First-principles data

HSE06 ΔSCF on r2SCAN+rVV10 geometries run on bare bixbyite In2O3(111), surface In atom (bonded to 5 O, and to Cl of the adsorbate; 0.8 Å below the adsorbate-free surface's top heavy atom) beside reacted HfCl4 (split into Cl3Hf (on In and O) and Cl (on In)), coverage 0.56 per nm² (remark: its lab check passed, but had no case like this; other products may be lower) finished: indium 3d5/2 core-electron binding energy shift (ΔCEBE) from the same level in the substrate = -0.10 eV
PBEsol ΔSCF on r2SCAN+rVV10 geometries run on bare InP(110), surface In atom (bonded to 3 P, and to F of the adsorbate; 0.4 Å below the adsorbate-free surface's top heavy atom; one of 2 alike) beside reacted SF6 (split into F3S (with no bond to the surface), 2 × F (on In) and F (on P)), coverage 0.68 per nm² (remark: its lab check passed, but had no case like this; other products may be lower) finished: indium 3d5/2 core-electron binding energy shift (ΔCEBE) from the same level in the substrate = 0.17 eV